{"formula": "zinc-blende Si0.5Ge0.5", "case": "B(i), atomically ordered alloy, net magnetization 1 μB/cell (q = 0), 0 μB/cell (q = -1), metastable structure at q = 0", "xc": "HISS + one-dimensional multiphonon theory with HSE06 coupling", "remark": "one charge is never the lowest (negative U); from an extrapolated curve; such values missed their lab check badly, and real capture can be far faster", "electron capture cross-section σn at 300 K via direct multiphonon emission, defect charge q = 0 before capture [cm²]": 3.8e-15}
{"formula": "the reaction Mo(CH2CHCH2)Cp(CO)2* → MoCp(CO)2* + CH2CHCH2* on Mo(110) precovered with 4.6 H per nm²", "case": "1.75 nm² cell", "xc": "r2SCAN+rVV10//rev-vdW-DF2", "remark": "the same calculation in rev-vdW-DF2 missed its lab check on clean surfaces' barriers; a bond is so stretched that an adsorbate may be little more than its pieces; an adsorbed state may be short-lived; only an estimate, as no saddle converged", "activation energy from the adsorbed reactant [eV]": 0.16}
{"formula": "a-InGaZnO (In:Ga:Zn = 1:3:2)", "case": "H atom (neighbours Ga at 1.63 Å (which has 3 O), In at 2.25 Å (4 O); nearest O at 2.75 and 2.75 Å) at an O vacancy holding one H (charge 0; as H on metal; the missing O was bonded to 2 In and 1 Ga; nearest metals In at 1.7 Å, In at 2.0 Å, Ga at 2.2 Å, Zn at 3.4 Å and Zn at 3.5 Å)", "xc": "HSE06 on r2SCAN geometries", "remark": "not checked against measurements; a learned potential made the glass; this form is never the stable one in HSE06", "¹H Fermi contact hyperfine coupling [MHz]": 134, "¹H A-tensor principal value (smallest by absolute value) [MHz]": 129, "¹H hyperfine interaction along the principal axis of second-strongest coupling [MHz]": 132, "¹H A-tensor principal value (largest by absolute value) [MHz]": 142}
{"formula": "gaseous ReH3", "case": "name: rhenium trihydride", "xc": "r2SCAN-D4//ωB97X-D3(BJ)", "remark": "not checked against measurements; a ground state's spin is unsure; the ion may have a lower form", "electron affinity (adiabatic) [eV]": 1.13}